half-Heusler YNiSb; r2SCAN+rVV10; net moment: 0.00 μB per atom
Na₄CuO₃ (Cc, monoclinic); r2SCAN+U (remark: the magnetic order is undecided); net moment: 0.12 μB per atom
CuAu-I ordered InGaAs2 (P-4m2); DFT-HSE06; net moment: 0.00 μB per atom
MgTi₄C₃ (R3̄m, rhombohedral); DFT-r2SCAN; net moment: 0.00 μB per atom
LiSbS (P4/nmm, tetragonal); HSEsol; net moment: 0.00 μB per atom
BaInAlTe₄ (P4/nbm, tetragonal); DFT-r2SCAN; net moment: 0.00 μB per atom
GeV2O7 (Pa-3); DFT-HSE06; net moment: 0.00 μB per atom
ZrOTe (P4/nmm, tetragonal); r2SCAN+rVV10; net moment: 0.00 μB per atom
Ag₂ZnSiTeSe₃ (Cm, monoclinic); DFT-r2SCAN; net moment: 0.00 μB per atom
DyAuTl₂ (I4/mmm, tetragonal); DFT-r2SCAN (remark: 4f moments left out); net moment: 0.00 μB per atom
EuTb₂S₄ (I4̄2d, tetragonal); DFT-r2SCAN (remark: 4f moments left out; the magnetic order is undecided); net moment: 1.00 μB per atom
Nb₂CrB₂ (P4/mbm, tetragonal); DFT-r2SCAN (remark: the magnetic order is undecided); net moment: 0.03 μB per atom
CaPdIn (P6̄2m, hexagonal); DFT-r2SCAN; net moment: 0.00 μB per atom
NbMo₇ (Fm3̄m, cubic); DFT-r2SCAN; net moment: 0.00 μB per atom
Fe₇Ga (P4/mmm, tetragonal); r2SCAN+rVV10; net moment: 2.23 μB per atom
Pd₂GaTe (Pmmn, orthorhombic); r2SCAN+rVV10; net moment: 0.00 μB per atom
Bi3OSe3 (P63/m); r2SCAN+rVV10; net moment: 0.00 μB per atom
Zr₅CoSb₃ (P6₃/mcm, hexagonal); DFT-r2SCAN; net moment: 0.00 μB per atom
MgHgTe₂ (R3m, rhombohedral); r2SCANh; net moment: 0.00 μB per atom
Li₇NbO₆ (P1, triclinic); DFT-HSE06; net moment: 0.00 μB per atom
NbZn2Ga (P4/mmm); r2SCAN+rVV10; net moment: 0.00 μB per atom
NdB (Cmcm); DFT-r2SCAN (remark: 4f moments left out); net moment: 0.00 μB per atom
Na₂ZnSiO₄ (Pc, monoclinic); DFT-HSE06; net moment: 0.00 μB per atom
Zn₂SnSiAs₄ (I4̄, tetragonal); r2SCANh; net moment: 0.00 μB per atom